Computed values

We ran DFT (PBE) on an Al2Mg(0001) slab (P-3m1) (7.2 Å thin film) and found that its work function is 4.08 eV. As measured, PtSi (Pnma) has a work function of 5.4 eV (300 K). We ran r2SCAN meta-GGA on an orthorhombic PtSi(010) slab (3.6 Å thin film) and found that its work function is 5.18 eV. We ran r2SCAN+rVV10 on a VTiHfN3(11-20) slab (P3m1) (7.7 Å thin film) (remark: doubtful) and found that its work function is 3.43 eV. We ran DFT (PBE) on the (110) surface of TiRhCoAl (P4mm) (6.4 Å film) and found that its work function is 4.65 eV. We ran DFT (PBEsol) on a FeB-type TiSi(010) slab (Pnma) (5.4 Å thin film) and found that its work function is 4.15 eV. We ran DFT (PBEsol) on a (11-20)-oriented slab of MnSb (thickness ~8 Å, Ni replacing the outermost Mn atoms) and found that its work function is 4.81 eV. When the (100) surface of SrPd2As2 (I4/mmm) (6.5 Å film) is calculated with DFT (PBEsol), the work function is 3.91 eV. In the lab, NiSi (Pnma) shows a work function of 4.82 eV. When an orthorhombic NiSi(001) slab (Pnma) (11.3 Å thin film) is calculated with DFT-LDA, the work function is 4.52 eV. Experimentally, TiN (Fm-3m) has a work function of 3.74 eV. When a TiN(110) slab (7.4 Å thin film) is calculated with DFT (PBEsol), the work function is 3.13 eV. When a Zr2SiGe(010) slab (Pmn21) (21.0 Å thin film) is calculated with DFT (PBEsol), the work function is 2.75 eV. We ran DFT (PBEsol) on the (11-20) surface of CSi3 (P3m1) (5.1 Å film) and found that its work function is 5.14 eV. We ran optB88-vdW on a Pb4Pt(001) slab (Ccce) (6.7 Å thin film) and found that its work function is 3.84 eV.